Br3Ca2Cl3Cs2 in Pmm2
functional: optB88-vdW
electron effective mass m*: 0.36 m_e

HgZnGa4S8 in C2
functional: revPBE
electron effective mass m*: 0.22 m_e

C5Si4Sn in R3m, +1.2% biaxial strain in the (11-20) plane
functional: GGA-PBEsol
electron effective mass m*: 0.37 m_e

Al2SSe in R3m, +2.4% biaxial strain in the (0001) plane, other dimensions held
functional: PBE+D3(BJ)
electron effective mass m*: 0.49 m_e

SnS2 (tin(IV) sulfide), 2D sheet, +1% biaxial strain in its plane
functional: DFT-LDA
electron effective mass m*: 0.37 m_e

CdS (cadmium(II) sulfide) in P6_3mc, +1% biaxial strain in the (10-10) plane
functional: GGA-PBE
electron effective mass m*: 0.12 m_e
observed: unstrained CdS (phase not stated): electron mass = 0.2 m_e (isotropic)

As2Ga4PSb in I-42m
functional: GGA-PBEsol
electron effective mass m*: 0.04 m_e

SeTeZn2 in P2
functional: GGA-PBE
electron effective mass m*: 0.06 m_e

BeSeO4 (beryllium selenate) in I-4
functional: GGA-PBEsol
electron effective mass m*: 0.77 m_e

HfNbO4 in C2/m
functional: r²SCAN
electron effective mass m*: 1.46 m_e

MoSTe, sheet, -2% uniaxial strain along a shortest lattice vector
functional: GGA-PBE
remark: doubtful
electron effective mass m*: 0.66 m_e

GeC (germanium carbide) in P6_3/mmc
functional: rev-vdW-DF2
electron effective mass m*: 0.10 m_e

CdTe2Zn in P3m1, +1.6% biaxial strain in the (0001) plane, other dimensions held
functional: PBE+D3(BJ)
electron effective mass m*: 0.07 m_e

Mg3CdGe2Si2N8 in P1
functional: mBJ
electron effective mass m*: 0.34 m_e

KO8Ta3 in Pmmn
functional: GGA-PBEsol
electron effective mass m*: 1.04 m_e

InN2Sc in Pmm2, +1.5% biaxial strain in the (001) plane
functional: SCAN
electron effective mass m*: 0.20 m_e